First-principles data

According to PET-MAD-S 1.6 (machine-learned potential), Ti3Zn2Ga (P4/mmm, no. 123) has a formation energy of -0.3 eV/atom. At the HSE06+D3(BJ) level, a sheet of Hf2ZrTiTe8 (C2/m, no. 12) (1L) (remark: doubtful: it includes the strain energy of another functional's geometry) shows a formation energy of -0.7 eV/atom. At the PET-OMat-S (machine-learned potential) level, Ga5AlP2As4 (Cm) shows a formation energy of -0.4 eV/atom. At the r2SCAN meta-GGA level, Ga4AlAs3Sb2 (R3m, no. 160) shows a formation energy of -0.3 eV/atom. At the DFT (PBEsol) level, Ba2Mn2AlIn5 (I4/mmm, no. 139) (remark: not the ground state) shows a formation energy of -0.2 eV/atom. At the DFT-LDA level, IrCo3Ni (R3m, no. 160) (remark: doubtful: it includes the strain energy of another functional's geometry) shows a formation energy of 0.1 eV/atom. According to r2SCAN meta-GGA, Mn2Co8Al3In3 (Pm, no. 6) has a formation energy of -0.1 eV/atom. At the HSE06 hybrid DFT level, BaSrCuAsO (Pm, no. 6) shows a formation energy of -1.5 eV/atom.